Computed values

Q: What does r2SCAN+rVV10 with HSE06 band edges give for the Fm-3m Mg2Si(111)/Fd-3m Si(111) interface?
A: The valence offset (film less substrate) is 0.118 eV and the conduction offset (film less substrate) is -0.460 eV.
Experimentally, Mg2Si on Si has a Schottky barrier for electrons of 0.52 eV (n-type, annealed contact).

Task: estimate the r2SCAN+rVV10 result for Fm-3m Mg2Ge(111) on top of Fm-3m BaF2(111).
Answer: work of separation 1.14 J/m², shortest distance across 1.99 Å and interface dipole 1.55 eV